DFT results

the NC–Si–S–Si–F surface dimer was studied in r²SCAN ΔSCF with a full core hole, where its N 1s shift equals -1.25 eV and its Si 2p shift of the right atom equals 1.29 eV.